PBE run on Ga2 Ni3 Sn2 (Cm), +2% uniaxial strain along [100] finished: longest distance from Ni to its first shell of neighbours = 2.833 Å, mean transverse strain = -0.626 %
LDA run on Co2 Fe3 Ni1 (P4/mmm) finished: volume = 11 Å³ per atom
PBEsol run on Nb1 O3 Pb1 (Pm3̄m) finished: density = 8.823 g/cm³, mean distance to the nearest neighbour = 2.183 Å, lattice constant a = 4.031 Å, mean distance from the Pb site to its 12 nearest neighbours = 2.851 Å
LAK run on Au5Sn (R32), +1.5% biaxial strain in the (0001) plane finished: density of states within about 0.2 eV of the Fermi level = 0.287 states/eV per atom
PBE+D3+SOC run on ordered Cd₀.₅Hg₀.₅Se (R3m), on the lattice of CdHgS2 (remark: doubtful: the gap is so narrow that the bands may be crossed or inverted) finished: calculated smallest direct gap = 0.056 eV
r2SCAN run on Sr2ZrTiO6 (Fm-3m) finished: formation energy = -3.5 eV per atom
PBE run on TiWNi4 (C2/m) finished: shortest distance from W to its first shell of neighbours = 2.576 Å, longest distance from W to its first shell of neighbours = 2.749 Å
MACE-MPA-0 (machine-learned potential) run on Ce2 Co1 O4 (I4/mmm) finished: volume = 13 Å³ per atom
r2SCAN run on As1 Br2 Rb1 Sr2 (P6̄m2) finished: elastic constant C13 = 11.18 GPa, elastic constant C33 = 50.15 GPa, elastic constant C44 = 13.01 GPa, Poisson's ratio (Hill average) = 0.263, longitudinal speed of sound in a polycrystal = 3.371 km/s, transverse speed of sound in a polycrystal = 1.911 km/s
PBEsol run on Li2 Nb1 O6 Ta1 (Pmm2) finished: calculated band gap = 1.8 eV
PBEsol run on Ni3 Pd4 (R3̄m), spins ferromagnetic finished: density of states within about 0.4 eV of the Fermi level = 1.473 states/eV per atom, spin polarisation near the Fermi level = -52.95 %, largest spin moment on one atom = 0.871 μB
PBEsol+SOC run on As1 I1 Na1 P1 (P4mm) finished: mean electron effective mass = 0.26 electron masses
PBE run on indium fluoride (InF₃) (Pm3̄m) (remark: without LO-TO splitting) finished: highest zone-center phonon frequency = 516 cm⁻¹
MACE-MPA-0 (machine-learned potential) run on Ag1 Cu3 O1 S1 (R3m) (remark: doubtful: it relaxed to a cell whose proportions differ from the given one's by over 8%; without LO-TO splitting) finished: highest zone-center phonon frequency = 497 cm⁻¹
PBE run on ordered Hf₀.₅Ti₀.₅O₂ (I4̄m2), +1.5% biaxial strain in the (001) plane finished: energy relative to the unstrained cell = 4.707 meV/atom, mean in-plane stress, positive in tension = 4.036 GPa
PBEsol run on ordered Ga₀.₅Al₀.₅P (R3m), on the lattice of GaAlAs2 finished: elastic Debye temperature = 453.2 K